{"formula": "glassy Ga2O3", "case": "O atom (neighbours Ga at 1.92 Å (which has 4 O), Ga at 2.00 Å (4 O), Ga at 2.01 Å (5 O), Ga at 2.34 Å (5 O); 2.07 Å from the defect) at an O vacancy (charge +2; the missing O was bonded to 3 Ga; nearest metals Ga at 1.7 Å, Ga at 2.1 Å, Ga at 2.8 Å, Ga at 3.1 Å and Ga at 3.6 Å)", "xc": "LAK on r²SCAN geometries", "remark": "such values missed their lab check; a learned potential made the glass; includes a lasting rearrangement of the glass", "NQCC C_Q for ¹⁷O [MHz]": -4.12, "quadrupole asymmetry parameter η": 0.74}
{"formula": "amorphous In-Zn oxide (In:Zn = 1:5)", "case": "O atom (of a hydroxyl; neighbours Zn at 1.97 Å (which has 4 O), Zn at 2.09 Å (4 O), Zn at 2.22 Å (5 O); H at 0.993 Å; 0.99 Å from the defect) at interstitial H (charge +1; as a hydroxyl; nearest metals Zn at 2.3 Å, Zn at 2.4 Å, Zn at 2.5 Å, Zn at 2.5 Å and Zn at 2.8 Å), 1 eV broadening, energy scale calibrated to ZnO's measured peak", "xc": "r²SCAN with a full core hole", "remark": "such values missed their lab check; a learned potential made the glass", "O K-edge absorption onset at a cross section of 0.25 Mb [eV]": 533.30, "centroid energy of the O K-edge absorption spectrum between 528 and 548 eV [eV]": 539.43, "O K-edge XANES peak energy (peak 1 of 2) [eV]": 535.8, "E_peak (O K-edge XAS, 2nd of 2 peaks) [eV]": 539.0}
{"formula": "Si(100)-(2×1), with one OH and one H on each dimer, and every OH on the same side of the row", "case": "reaction O-H* + O-SiH2(NEt2)* → (O)2SiH2* + HNEt2 (later ligand exchange; following O-H* + SiH2(NEt2)2 → O-SiH2(NEt2)* + HNEt2; the grafted Si is bonded to one O of the surface), 1.18 nm² cell", "xc": "r²SCAN+rVV10", "remark": "may be largely strain", "outward dipole of the supercell after the reaction and removal of any gaseous by-product, minus that of the pre-reaction surface [e Å]": -0.40}
{"formula": "gas-phase ligand exchange WOCl4 + HN(CH3)2 → WO(N(CH3)2)Cl3 + HCl", "xc": "ωB97X-D3(BJ)", "activation entropy ΔS‡ at 298 K and 1 bar for the singlet pathway from isolated reactants [J/(mol K)]": -172.9, "ZPE(TS) − ΣZPE(isolated reactants) for the singlet path [kJ/mol]": -8.4}